Calculated properties

r²SCAN+U predicts that Cr5VO10 (P1) has a heat of formation of -2.32 eV per atom.
r2SCAN gives Y6CrGe (Pmmn) a calculated VBM–CBM gap of 0.00 eV.
r2SCAN predicts that Ti4CrMnInAl (Pmm2) has a heat of formation of -0.27 eV per atom.
Measurements on BaSi2 (Pnma) find a density of 3.68 g/cm³ (orthorhombic BaSi2 type). r2SCAN predicts that orthorhombic BaSi<sub>2</sub> has a density ρ of 3.63 g/cm^3, an energy above the lowest-energy combination of other phases of -30 meV/atom and a cohesive energy of 4.25 eV per atom.